Computed values

Ba2 Mg1 Pt3 Sn4 (space group P-4m2) by r²SCAN -> bare conduction-electron plasma energy Ep 4.28 eV, minimum unscreened plasma energy over polarizations 3.51 eV, energy of the lowest plasmon mode 11.72 eV, localised surface plasmon Q factor (−ε1/ε2) for 633 nm light 0.41, total solar absorptance of an opaque surface 43 %, visible light transmittance of a 10 nm film 40 %
Sc2CuGa3 (space group Pmm2) by r²SCAN -> hyperbolic window width 0.00 eV, average imaginary part of the interband relative permittivity (800–2500 nm) 27
Ga1 V6 Zn1 (space group Amm2) by r²SCAN -> shear modulus G 63.2 GPa, Young's modulus (Y) 167 GPa, lateral contraction ratio ν 0.32, volumetric mass density 6.78 g cm⁻³, K 151 GPa, elastic anisotropy (universal index) 0.43
Y4PS2 (space group C2/m) by r²SCAN -> elastic constant C11 139 GPa, elastic constant C12 40.1 GPa, elastic constant C13 50.6 GPa, elastic constant C22 144 GPa, elastic constant C23 48.9 GPa, elastic constant C33 126 GPa
Ca1 S4 Y4 (space group C2/m) by r²SCAN -> hyperbolic window width 0.00 eV, average imaginary part of the interband relative permittivity (800–2500 nm) 25
Ir1 Sc4 Zn1 (space group F-43m) by r²SCAN -> average QTAIM atomic volume of Sc 14.5 Å³, average QTAIM atomic volume of Ir 34.7 Å³, average QTAIM atomic volume of Zn 27.5 Å³
zinc aluminum telluride (ZnAl2Te4) (space group P-42m) by r2SCAN+rVV10 -> electron effective mass for density of states calculations 0.49 m_0, conduction band effective density of states Nc at 300 K 8.7e+18 cm⁻³, E_CB2 − E_CB1 0.00 eV, hole eff. mass 0.61 m_0, mh* (DOS) 2.7 m_0, effective density of states in the valence band at 300 K 1.1e+20 cm⁻³
spiroffite (Mn2Te3O8) by r2SCAN+U shifted to the HSE06 gap -> RI (long-wavelength limit) 1.98, electronic contribution to the dielectric constant 3.93, refractive index at a wavelength of 589 nm 2.04, optical anisotropy Δn in the long-wavelength limit 0.115, birefringence at 589 nm 0.127, Abbe coefficient 24